First-principles data

4H-carborundum, substitutional P impurity at the Si site next to a Si monovacancy, 4H polytype, charge -2, spin 1/2, on the hexagonal site of Si and the quasi-cubic site of Si, about C1 symmetry, nucleus: C with 4 Si at 1.87 to 1.91 Å, 2.93 Å from the atom with the most spin
functional: PBEsol on HSE06 geometries
¹³C isotropic hyperfine parameter a_iso: 13.4 MHz
b(¹³C) (where A∥ = a + 2b): 2.97 MHz
net unpaired spin inside the atomic Voronoi polyhedron: 0.028 electrons

C (space group Fd-3m), Cl on C's site, charge 0, spin 3/2, about C2v symmetry, nucleus: C with 4 C at 1.52 to 1.55 Å, 2.29 Å from the atom with the most spin, mean of 4 alike
functional: DD-PBE0 on HSE06 geometries
remark: the ground state is unsure
¹³C isotropic hyperfine parameter a_iso: 11.7 MHz
b(¹³C) (where A∥ = a + 2b): 0.99 MHz
net unpaired spin inside the atomic Voronoi polyhedron: 0.028 electrons